short-circuited Mo(110)/Pca2_1-Hf0.5Zr0.5O2(001)/Mo(110) heterostructure, 8 cation planes thick, ordered alloy, bcc Mo strained to fit the film, abrupt single-domain model, polarization counted from cubic fluorite, with 1/2 O added for each outermost cation at its top interface by LDA on r²SCAN+rVV10 geometries (remark: not checked against measurements; such voltages were far off in lab checks, mostly with the wrong sign) -> built-in voltage (ΦBn,top − ΦBn,bottom)/q at D = 0 -0.03 V
short-circuited W(110)/Pca2_1-Hf0.5Zr0.5O2(001)/W(110) heterostructure, 8 cation planes thick, ordered alloy, bcc W strained to fit the film, single domain, polarization counted from cubic fluorite, with Si in place of all the outermost cations at its top interface by RPBE on r²SCAN+rVV10 geometries (remark: not checked against measurements; an interface reacted; such voltages were far off in lab checks, mostly with the wrong sign) -> built-in voltage (ΦBn,top − ΦBn,bottom)/q at D = 0 -0.28 V